Calculated properties

Nb$_{3}$WMo$_{8}$ in Immm by r²SCAN → niobium 4d density of states at the Fermi energy per eV per niobium atom 0.46, tungsten 5d density of states at the Fermi energy per eV per tungsten atom 0.43, molybdenum 4d density of states at the Fermi energy per eV per molybdenum atom 0.40
C$_{4}$H$_{12}$Cu$_{3}$Mo$_{2}$N$_{2}$O$_{10}$ in P$\bar{1}$ by r²SCAN+U+rVV10 → maximum spin moment within an atomic sphere 0.66 μ_B